Task: estimate the HSEsol result for the (110) surface of Sc5Ag4In (space group P4/mmm) (9.6 Å film).
Answer: work function 3.81 eV

Task: estimate the DFT (PBEsol) result for the (101) surface of Ti4Pd4Au3 (space group I4/mmm) (9.9 Å film).
Answer: density of states within about 0.2 eV of the Fermi level 1.102 states/eV per atom

Q: What does HSE06 hybrid DFT give for the V_Si (q = 0) defect in Pt2Ni2GeSi (space group P4mm, tetragonal) (24-site supercell, all Δμ = 0 relative to the elemental phases) (remark: doubtful: it includes the strain energy of another functional's geometry)?
A: The formation energy is 3.54 eV.

Q: What does HSE06 hybrid DFT give for CsRb2CrF6 (space group Fm-3m, cubic)?
A: The largest spin moment on one atom is 2.582 μB.